First-principles data

| formula | space group | system | theory | result |
|---|---|---|---|---|
| B2 MgAu | Pm-3m | - | AM05 | density of states within about 0.4 eV of the Fermi level 0.277 states/eV per atom |
| LiBiSn2O6 | R3 | under an applied pressure of 8 GPa | GGA-PBE | electron effective mass 0.91 m_e |